crystal  space group  system  theory  remark  result  experiment
TaGe  P-6m2, no. 187  -  HSE12s+SOC  -  density of states within about 0.2 eV of the Fermi energy 0.288 states/eV per atom; ⟨vF⟩ 8.096 10⁵ m/s  -
Hf2Zr2O  P-3m1, no. 164  -  r2SCAN  -  density of states within about 0.2 eV of the Fermi energy 0.684 states/eV per atom; isotropically averaged Drude plasma energy 3.022 eV; in-plane Drude plasma frequency 3.308 eV; direction-averaged ρλ 19.91 10⁻¹⁶ Ω m²; basal-plane ρλ 16.90 10⁻¹⁶ Ω m²  -
TaRu  Cmmm, no. 65  -  PBEsol  -  density of states within about 0.2 eV of the Fermi energy 0.863 states/eV per atom; ⟨vF⟩ 4.497 10⁵ m/s; isotropically averaged Drude plasma energy 6.018 eV; direction-averaged ρλ 7.101 10⁻¹⁶ Ω m²  -
TaAs (tantalum monoarsenide)  Immm, no. 71  at the lattice parameters of TaSi  AM05  -  density of states within about 0.2 eV of the Fermi energy 0.581 states/eV per atom; ⟨vF⟩ 5.192 10⁵ m/s  -
Ag2CuAl  P2/m, no. 10  -  PBEsol  -  density of states within about 0.2 eV of the Fermi energy 0.299 states/eV per atom; ⟨vF⟩ 9.344 10⁵ m/s; arithmetic mean of the Voigt and Reuss shear moduli 38.46 GPa; E_Hill 104.8 GPa; isotropically averaged Drude plasma energy 7.674 eV; direction-averaged ρλ 9.283 10⁻¹⁶ Ω m²  -
PtPdAgSb  F-43m  -  HISS+SOC  -  density of states within about 0.2 eV of the Fermi energy 0.389 states/eV per atom; ⟨vF⟩ 8.286 10⁵ m/s  -
Hf2TaCN  R3m, no. 160  -  HISS  -  density of states within about 0.2 eV of the Fermi energy 0.155 states/eV per atom  -
SrCuNiZn2  Cmcm, no. 63  at the lattice parameters of SrNiAuZn2  PBEsol  -  density of states within about 0.2 eV of the Fermi energy 0.531 states/eV per atom  -
PdAuZn  Cm, no. 8  biaxial ε∥ = -1.5%, (001) plane  LDA  -  density of states within about 0.2 eV of the Fermi energy 0.210 states/eV per atom; E_strained − E_unstrained 5.091 meV atom⁻¹; mean in-plane stress (negative in compression) -3.831 GPa  -
CaPtSn  P4/nmm, no. 129  -  r2SCAN  -  density of states within about 0.2 eV of the Fermi energy 0.553 states/eV per atom  -
MgHfNiZn  F-43m, no. 216  -  r2SCAN  -  density of states within about 0.2 eV of the Fermi energy 0.514 states/eV per atom; ⟨vF⟩ 4.131 10⁵ m/s; isotropically averaged Drude plasma energy 4.055 eV; direction-averaged ρλ 14.28 10⁻¹⁶ Ω m²  -
BaY  Pmmn, no. 59  -  rev-vdW-DF2  -  density of states within about 0.2 eV of the Fermi energy 1.569 states/eV per atom; ⟨vF⟩ 2.229 10⁵ m/s  -
BaPt4Mg  F-43m  -  rSCAN  -  density of states within about 0.2 eV of the Fermi energy 0.806 states/eV per atom  -
alpha-ditantalum carbide  -  +2.4% shear deformation between [11-20] and [1-100]  rSCAN  -  density of states within about 0.2 eV of the Fermi energy 0.233 states/eV per atom  -
Ni6BSn2  Fm-3m, no. 225  -  BLYP  -  density of states within about 0.2 eV of the Fermi energy 0.737 states/eV per atom  -
Nb2W2VC5  P3m1, no. 156  -  WC  -  density of states within about 0.2 eV of the Fermi energy 0.602 states/eV per atom  -
Ca2PtAu  Amm2, no. 38  -  LDA  -  density of states within about 0.2 eV of the Fermi energy 0.363 states/eV per atom; ⟨vF⟩ 6.157 10⁵ m/s  -
Pd2AuCu  P4/mmm, no. 123  -  r2SCAN  -  density of states within about 0.2 eV of the Fermi energy 0.653 states/eV per atom; ⟨vF⟩ 4.658 10⁵ m/s  -
CdCo2O3  P3m1, no. 156  -  rVV10+SOC  not the ground state  density of states within about 0.2 eV of the Fermi energy 0.786 states/eV per atom; maximum local spin moment 2.460 Bohr magnetons; magnitude of the largest atomic orbital magnetic moment 0.136 Bohr magnetons  -
Hf4ZnN2S  P-6m2, no. 187  -  vdW-DF2  -  density of states within about 0.2 eV of the Fermi energy 0.293 states/eV per atom  -
La2HfN  Immm, no. 71  -  WC  -  density of states within about 0.2 eV of the Fermi energy 0.919 states/eV per atom; ⟨vF⟩ 2.995 10⁵ m/s  -
ordered CuS0.5Te0.5  R3m, no. 160  -  mBEEF  -  density of states within about 0.2 eV of the Fermi energy 0.801 states/eV per atom; ⟨vF⟩ 4.577 10⁵ m/s  -
VMoPd  P4/nmm, no. 129  -  HSE06  -  density of states within about 0.2 eV of the Fermi energy 0.682 states/eV per atom  -
NiAs-type chromium(II) telluride  -  -  BEEF-vdW  -  density of states within about 0.2 eV of the Fermi energy 0.409 states/eV per atom; ⟨vF⟩ 3.980 10⁵ m/s; degree of spin polarisation around EF 90.45 %; maximum local spin moment 3.798 Bohr magnetons  ordered moment = 2.45 μB (NiAs type, for Cr)